r2SCAN+rVV10 run on tetragonal (P42/nmc) ZrO2 with Si on 6.25% of the cation sites, clamped to the polar phase's (001) plane at +2% biaxial strain, in its own lowest orientation, one quasi-random Zr30Si2O64 cell (remark: not checked against measurements; the tetragonal cell is distorted, and is tetragonal only on average) finished: calculated band gap (counting any defect levels) = 4.47 eV
HSE06 run on monoclinic InGaZnO4 (P2/m), defect pair of Ga on the Zn site and an O-site vacancy, ordered-cation cell, O site, neighbours 3 In + 1 Zn, d_avg = 2.12 Å, M = 1 μB (q = +2), M = 0 μB (q = +1), metastable at q = +1 (remark: one charge is never the lowest (negative U); the pair isn't bound at some charges) finished: transition level above valence band (+2/+1) = 2.09 eV, transition level below conduction band (+2/+1) = 0.93 eV
r2SCAN run on N at the Cu(111)/α-quartz SiO2(0001) coincidence interface with O-terminated SiO2, most stable interstitial site, 0.66 nm² per solute atom, 4:1 coincidence of surface unit cells, 0° in-plane rotation, strain in SiO2 of 2.8% and 2.8% (remark: not checked against measurements; an idealized interface, with no sites tried inside the SiO2) finished: segregation energy from an interstitial site in bulk Cu (negative if bound) = -0.46 eV
PBEsol ΔSCF on r2SCAN+rVV10 geometries run on bare α-Al2O3 (0001) substrate, Si atom (in C4H12NSi; bonded to 2 C and N, and to O of the surface) of the adsorbed product of the step SiMe2(NMe2)2 → SiMe2(NMe2)* + NMe2*, surface coverage 0.73 nm⁻² (remark: not checked against measurements; the product may have lower forms) finished: core-level Si 2p3/2 binding-energy shift (relative to Si bonded to 2 N and 2 C in gaseous SiMe2(NMe2)2) = 0.68 eV
binary-encounter-Bethe (BEB) theory on Hartree-Fock orbitals with an ωB97M-V threshold run on gaseous AlH(NEtMe), name: (ethylmethylamido)hydridoaluminium (remark: not checked against measurements) finished: peak total electron-impact ionization cross section = 14.0 Å², electron energy at the peak of the ionization cross section = 68 eV
RPBE//rev-vdW-DF2 run on elementary step CH3C(CH2)NH2* + * → CH2C(CH2)NH2* + H* on Cu(111) (remark: not checked against measurements) finished: reaction energy (each species adsorbed separately) = 0.77 eV
r2SCAN run on interstitial H near the interface of nitrided SiO2 on 4H-SiC(11-20), 6.8 Å into the 4H-SiC from interface 2, bonded to 1 C at charge +1, bonded to 4 Si at charge -1 (remark: one site in one model; a metastable level in HSE06; the same calculation in HSE06 missed its lab check) finished: transition level above valence band of 4H-SiC (+1/0) = 1.93 eV, transition level above valence band of 4H-SiC (0/-1) = 0.84 eV
r2SCAN+rVV10 run on bare Ru(0001) surface, band of the antisymmetric N-C stretch of CH3 bonded to N (mixed with the rock of CH3 bonded to N; skeletal bend at Ru bonded to N and 9 Ru; one mode per cell) at the reacting site before the step NMe2* + H* → HNMe2 (earlier: HNMe2 dissociates at a bond to H), slab model with a cell area of 1.0 nm² (remark: such values missed their lab check in r2SCAN+rVV10) finished: harmonic wavenumber = 1135 cm-1
LAK on r2SCAN geometries run on amorphous indium gallium zinc oxide with an atomic ratio of In:Ga:Zn = 1:1:2, O atom (bonded to 1 Ga and 2 Zn; to 1 In, 1 Ga and 2 Zn without the defect; 2.88 Å from the defect) at an O vacancy holding one H (charge -1; as H on metal; the missing O was bonded to 2 In and 2 Zn; nearest metals In at 1.7 Å, Zn at 1.9 Å, Zn at 2.0 Å, Zn at 2.6 Å and Zn at 3.3 Å) (remark: such values missed their lab check; a learned potential made the glass; it may ionize in a larger cell; metals trap two of the electrons, and in HSE06 such forms are almost never as stable as charge +1; includes a lasting rearrangement of the glass) finished: quadrupole coupling C_Q of ¹⁷O = -3.67 MHz
rev-vdW-DF2 run on the reaction MoBr4* → MoBr3* + Br* on Mo(321) (remark: this method puts whole depositions too far uphill) finished: reaction energy (each species adsorbed separately) = -0.30 eV
HSE06 ΔSCF on r2SCAN+rVV10 geometries run on (-111)-oriented monoclinic HfO2 after surface hydroxylation (2.3 × 10¹⁴ terminal and 2.3 × 10¹⁴ bridging OH groups/cm²), C atom (bonded to 2 H and 2 C) of intact adsorbed Si(nPr)Cl3, surface coverage 0.76 nm⁻² (remark: not checked against measurements; at best metastable, as a reacted form is lower) finished: core-level C 1s binding-energy shift (relative to C bonded to 2 H and 2 C in gaseous Si(nPr)Cl3) = -0.98 eV
r2SCAN run on polar orthorhombic (Pca21) HfO2 with B on 12.5% of the cation sites and compensating vacancies on 3.12% of the O sites, stress-free, one quasi-random Hf28B4O62 cell, single domain, axis 1 the long one and 3 along the polarization as counted from fluorite (remark: not checked against measurements) finished: piezoelectric constant e33 = -0.90 C/m², piezoelectric constant e31 = -1.49 C/m², piezoelectric constant e32 = -0.79 C/m², piezoelectric constant e15 = -0.32 C/m², piezoelectric constant e24 = 0.23 C/m²
CCSD(T)//PBE0-D3(BJ) run on gas-phase reaction AlEt3(py) → AlEt3 + pyridine, py: pyridine finished: bond dissociation enthalpy at 298 K = 115.8 kJ/mol
PBEsol run on (Y, Al) co-substituted perovskite SrTiO3 (3 Y on Sr sites and 3 Al on Ti sites per 8 formula units), SQS, no configurational averaging, zero stress, space group: P1 (remark: not checked against measurements) finished: lowest zone-center optical phonon (40-atom cell, no LO-TO splitting) = 47 cm-1, highest zone-center optical phonon (40-atom cell, no LO-TO splitting) = 795 cm-1
ωB97M-V//ωB97X-D3(BJ) run on gas-phase ligand exchange Ru(C2H5)Cp(CO)2 + SiH3N(CH3)2 → Ru(N(CH3)2)Cp(CO)2 + SiH3CH2CH3 finished: Eckart tunneling factor at the highest transition state (100 °C) = 1.1, Eckart tunneling factor at the highest transition state (200 °C) = 1, Eckart tunneling factor at the highest transition state (300 °C) = 1, Eckart tunneling factor at the highest transition state (400 °C) = 1
r2SCAN run on N on O's site with added F near the interface of amorphous SiO2 on amorphous InGaZnO4 (model 2), 3.5 Å deep in a-InGaZnO4, measured from interface 1 (remark: one site in one model; the glass itself may hold the carrier; includes a wider rearrangement of the stack; the same calculation in HSE06 missed its lab check) finished: transition level above valence band of amorphous InGaZnO4 (+1/-2) = 1.32 eV
HSE06 on r2SCAN geometries run on amorphous GaZnO_x (Ga/Zn = 5/1), Zn atom (neighbours O at 1.90, 1.91 and 1.99 Å; nearest metal Zn at 2.94 Å; 2.82 Å from the defect) at interstitial H (charge +1; as a hydroxyl; nearest metals Zn at 2.4 Å, Ga at 2.6 Å, Ga at 2.6 Å, Zn at 2.8 Å and Zn at 2.8 Å) (remark: such values missed their lab check; a learned potential made the glass) finished: quadrupole coupling C_Q of ⁶⁷Zn = 46.2 MHz, field-gradient asymmetry η = 0.07
HSE06 on r2SCAN geometries run on amorphous indium gallium zinc oxide with an atomic ratio of In:Ga:Zn = 2:1:1, H atom (of a hydroxyl; nearest O at 0.997 and 1.73 Å; its O has Zn at 2.06 Å (which has 5 O), Ga at 2.08 Å (5 O), In at 2.12 Å (6 O)) at interstitial H (charge +1; as a hydroxyl; nearest metals Zn at 2.5 Å, Ga at 2.5 Å, In at 2.6 Å, Ga at 2.7 Å and In at 2.8 Å) (remark: such values missed their lab check, which had only other elements; a learned potential made the glass) finished: quadrupole coupling C_Q of ²H = 0.200 MHz, field-gradient asymmetry η = 0.02
r2SCAN-D4/SMD//B3LYP-D4 run on SiF3–OSi(OH)F2 + H2O (aqueous Si–O cleavage, SiO2 cluster model), associative route in pure H₂O, 3 explicit waters in addition to the reactants (remark: this method missed its lab check; the change with temperature is unreliable) finished: log10 of the Eyring rate per bond in s⁻¹ (80 °C, in pure water) = 9.1, log10 of the Eyring rate per bond in s⁻¹ (160 °C, in pure water) = 8.7
ωB97X-D3(BJ) run on gaseous GeH3(OtBu), name: (tert-butoxy)germane finished: zero-point energy = 4.097 eV
r2SCAN+rVV10 run on BaTiO3(001) thin-film capacitor (polar tetragonal P4mm phase) with TiN(001) electrodes at zero bias (short circuit), 16 cation planes thick, ending in TiO2 below and BaO above, rock-salt TiN strained to fit the film, abrupt single-domain model, polarized toward the top interface, planes counted from the interface that the polarization points away from (remark: not checked against measurements; the electrode is strained by up to 6.1%) finished: out-of-plane polar cation-anion offset in cation plane 1 = 0.13 Å, out-of-plane polar cation-anion offset in cation plane 2 = 0.10 Å, out-of-plane polar cation-anion offset in cation plane 3 = 0.13 Å, out-of-plane polar cation-anion offset in cation plane 4 = 0.11 Å, out-of-plane polar cation-anion offset in cation plane 5 = 0.12 Å, out-of-plane polar cation-anion offset in cation plane 6 = 0.10 Å
HISS run on Si dangling bond with three Si back-bonds near the SiO2/Si0.75Ge0.25(001) interface, the Si0.75Ge0.25 strained to Si, 0.8 Å into the Si0.75Ge0.25 from interface 2, total charge 0, reaction: Si• + NH3 → Si-NH2 + H (remark: one path at one site in one model; the bonds that change differ from those named; the released atom ends up bonded, not free; the products have a lower arrangement; not checked against measurements) finished: energy of the final state relative to the neutral dangling bond alone and NH3 in the gas = 0.61 eV
r2SCAN+rVV10 run on non-crystalline SiO2 carrying 4.1 OH per nm² of surface, surface O atom (bonded to H and Si, and to Ti of the adsorbate; 0.4 Å below the adsorbate-free surface's top heavy atom) beside intact adsorbed TiF4, surface coverage 0.69 nm⁻² (remark: one small patch, and a learned potential made the glass; the surface is metastable, as it has a lower form) finished: bond length O-H = 0.97 Å, bond length O-Si = 1.66 Å, bond length O-Ti (to the adsorbate) = 2.21 Å
PBEsol run on Zr-doped CaTiO3 perovskite (1 Zr replacing Ti per 8 f.u.), stress-free, space group P1, pseudocubic axes a ≤ b ≤ c (remark: not checked against measurements) finished: lattice constant a = 3.821 Å, lattice constant b = 3.836 Å, lattice constant c = 3.841 Å, volume per formula unit = 56.29 Å³, mean bond angle at the anions that join octahedra = 152.2 degrees, largest deviation of a cell angle from 90° = 1.3 degrees
LAK on r2SCAN geometries run on amorphous indium gallium zinc oxide with an atomic ratio of In:Ga:Zn = 1:3:2, O atom (bonded to 2 Ga and 1 Zn; 3.49 Å from the defect) at interstitial H (charge +1; as a hydroxyl; nearest metals Zn at 2.5 Å, In at 2.5 Å, Ga at 2.5 Å, Zn at 2.6 Å and In at 2.7 Å) (remark: such values missed their lab check; a learned potential made the glass) finished: quadrupole coupling C_Q of ¹⁷O = 3.21 MHz
r2SCAN+rVV10 run on Si2H6 on the bare titanium (0001) surface, coverage 0.84 per nm², reacted: split into Si2H2 (on Ti) and 4 × H (on Ti), 4 Si-H bonds opened (remark: the slab's magnetism is unchecked; the slab's magnetism is probably much exaggerated) finished: work function change on adsorption = 0.35 eV, magnitude of the adsorbate's Hirshfeld spin moment = 0.22 μB
ωB97M-V//ωB97X-D3(BJ) run on gas-phase dissociative ionization e⁻ + ReMe → Re⁺ + CH3 + 2 e⁻ (remark: not checked against measurements; unsure, as CCSD(T) disagrees) finished: thermochemical threshold energy at 0 K = 10.01 eV
r2SCAN ΔSCF on HSE06+D3(BJ) geometries run on 1L WSe2 covered by amorphous Al2O3, O atom (bonded to 2 Al at 1.71 to 1.75 Å with an angle of 133°; 6.0 Å into the amorphous Al2O3 from the interface) in a stack (remark: atoms' shifts narrowly missed their lab check; one small model of the interface) finished: core-level O 1s binding-energy shift (relative to the mean line inside the amorphous Al2O3) = -1.46 eV
r2SCAN run on wurtzite GaN (P63mc), Ir in an interstitial position, overall spin moment 0 μB when the defect charge is +3, 1 μB when it is +2, metastable arrangement when it is +2 (remark: one charge is never the lowest (negative U); such energies were too low in their lab check) finished: vertical emission energy if radiative (electron capture at charge +3) = 0.32 eV, vertical photoionization energy (electron release from charge +2) = 2.29 eV, vertical emission energy if radiative (hole capture at charge +2) = 0.08 eV, vertical photoionization energy (hole release from charge +3) = 2.04 eV
r2SCAN run on InAs (F-43m), in tension along [100], other stresses relaxed finished: volume change (at 15% tensile strain) = 5.5 %, volume change (at 17.5% tensile strain) = 6.7 %, volume change (at 20% tensile strain) = 8.0 %, volume change (at 22.5% tensile strain) = 9.3 %, volume change (at 25% tensile strain) = 10.4 %, volume change (at 27.5% tensile strain) = 11.5 %
r2SCAN ΔSCF on r2SCAN+rVV10 geometries run on clean (100)-oriented TiN surface, surface Ti atom (bonded to 5 N, and to As of the adsorbate; 0.1 Å below the adsorbate-free surface's top heavy atom) beside intact adsorbed AsH3, surface coverage 0.86 nm⁻² (remark: its lab check passed, but had no case like this) finished: core-level Ti 2p3/2 binding-energy shift (relative to the substrate's own line) = 0.03 eV, initial-state part of the Ti 2p3/2 shift (relative to the substrate's own line) = 0.09 eV, final-state (screening) part of the Ti 2p3/2 shift (relative to the substrate's own line) = -0.06 eV
transition-state theory on r2SCAN+rVV10 (no better than guessing on published processes) run on bare TiN(100) versus amorphous SiO2 with 4.1 OH per nm², initial uptake of MoCl5 after the inhibitor hexafluoroacetylacetone (enol) (100 Pa; a layer with a one-molecule gap in each cell wherever it stays), partial pressure of the precursor: 10 Pa (remark: this method missed its lab check on sticking probabilities; first steps on ideal surfaces, not a film's selectivity; one patch of a glass that a learned potential made; the slab has a lower form; this approach missed its lab check on selectivity; uptake on SiO2 may be too low; uptake on TiN(100) may be too high) finished: log10 of the uptake rate on TiN(100) over that on SiO2 (250 °C) = 1.0, log10 of the uptake rate on TiN(100) over that on SiO2 (400 °C) = 1.8, log10 of the uptake rate on TiN(100) over that on SiO2 (550 °C) = 2.2